bare W(110), reaction AlCl3 → AlCl2* + Cl* at a full inhibitor layer of aniline (bound by aniline → C6H6N* + ½ H2; 2.7 per nm²), 1.48 nm² cell / r²SCAN+rVV10 (remark: the inhibitors move aside, over an unknown barrier) / d(Al–Cl) of the reacting pair at the TS 2.93 Å / d(Al–W) of the reacting pair at the TS 2.91 Å / d(Cl–W) of the reacting pair at the TS 3.29 Å